gallium nitride (GaN) (Cmc21, No. 36), +1.2% biaxial strain in the (11-20) plane by PBE+D3(BJ) => calculated largest gap near EF 2.006 eV, calculated highest occupied to lowest unoccupied eigenvalue gap 2.006 eV; vs expt.: unstrained GaN (P63mc): band gap 3.39 eV (bulk)
Al4B4N7As (Pm, No. 6), substitutional carbon impurity at the nitrogen site (CN) (site 2 of 7), dopant: C, 14.3% by r2SCAN+rVV10 => lattice constant a 7.189 Å, b-axis lattice constant 2.801 Å, unit cell dimension c 9.910 Å, average distance from the impurity site to its closest neighbour 1.506 Å, lattice volume change on a per-atom basis 1.051 %
ordered Cd0.5Zn0.5O (Pmn21, No. 31), (010)-oriented surface, 18.3 Å thick film by LDA (remark: doubtful: it includes the strain energy of another functional's geometry) => surface energy 2.4 J/m^2
CoFe (Pm-3m), (110) surface, 4.0 Å film by PBE => near-Fermi-level density of states (DOS, window half-width ≈ 0.2 eV) 0.786 states/eV per atom, near-EF spin polarization -52.67 %, largest local spin magnetic moment μ_spin 2.803 μ_B
WNbCN (Pmm2, No. 25), neutral carbon-on-nitrogen antisite (CN), cell size N_atoms = 32 by r²SCAN => near-Fermi-level density of states (DOS, window half-width ≈ 0.4 eV) 0.145 states/eV per atom
InCu2La, thin (110)-oriented layer, thickness ≈ 7 Å, Au substituted for the outermost In by PBEsol => WF 3.1 eV
ordered Sn0.5Ge0.5O2 (P-421m, No. 113), substitutional bismuth impurity at the tin site (BiSn), 1 in every 4 substituted by LAK (remark: doubtful: it includes the strain energy of another functional's geometry) => ΔE_sub 3.9 eV
HfWSe2Te2 (P-6m2, No. 187), substitutional antimony impurity at the tellurium site (SbTe), 1 in every 8 substituted by r2SCAN+D3(BJ) (remark: doubtful: the cell's symmetry or starting geometry may have kept it from a lower structure) => ΔE_sub 1.0 eV
TiZrHfSe6 (R3, No. 146), isolated sheet, layer count 2 by rev-vdW-DF2 (remark: doubtful: the gap is so narrow that the bands may be crossed or inverted) => calculated min. direct gap 0.593 eV
Al4P3N (P-43m, No. 215) by PBEsol => empirically estimated Vickers hardness 8.290 GPa, polycrystalline P-wave velocity 8.306 km/s, transverse elastic wave velocity in the polycrystal 4.622 km/s, θD from the mean sound velocity 591.9 K
SrCaTe2 (P4/mmm) by HSE06@PBE => calculated min. direct gap 2.498 eV
SrSiN2 (P21/c), (010) surface, 3.6 Å film by PBEsol => ionization energy 3.3 eV